{"compound": "tetragonal thallium copper selenide (TlCu₂Se₂)", "space_group": "I4/mmm", "method": "DFT-PBE", "mean atomic volume [Å³/atom]": 21.9}
{"compound": "scheelite-type SrCrO₄", "measured": "SrCrO4 (monoclinic, P21/c): formation enthalpy -1435 kJ/mol, or -2.479 eV/atom", "method": "r2SCAN+rVV10", "E_f [eV atom⁻¹]": -2.58}
{"compound": "Pt/Ir(111), 190 °C, 10000 Pa", "method": "PBE", "min. ΔE_ex with the 2nd layer [eV]": 0.48, "activation energy for O + H [eV]": 0.85, "E_a(OH + H) [eV]": 0.25, "log10 of the time to clean the surface in seconds": -3.51}
{"compound": "rhombohedral Sc₆TeO₁₂", "space_group": "R3̄", "method": "hybrid DFT (HSE06)", "theoretical smallest direct gap [eV]": 5.41}